Computed values

transition-state theory on HSE06-D3(BJ)//r2SCAN+rVV10 gives the reaction F* + HfCl4 → Cl* + HfFCl3 at a full inhibitor layer of aniline (bound by aniline → aniline*; 3.3 per nm²) on HfO$_{2}$ (amorphous, 6.7 surface F per nm²) (1.19 nm² cell, gas at 10 Pa) (remark: not checked against measurements; from a constrained structure, not a true saddle; one patch of a glass that a learned potential made; the slab has a lower form; the top may be a constrained point on the way into the layer; with estimated vibrations) a log10 of the rate constant of the reaction from the adsorbed state in s⁻¹ (250 °C) of 7.0, a log10 of the reverse rate constant in s⁻¹ (250 °C) of 7.6 and a log10 of the reaction probability per collision (250 °C) of -4.0.